formula; space group; case; theory; remark; highest zone-center phonon [cm⁻¹]
Al₂GaP₃; I4̄m2, tetragonal; +1% isotropic strain within the (100) plane; GGA-PBEsol; without LO-TO splitting; 443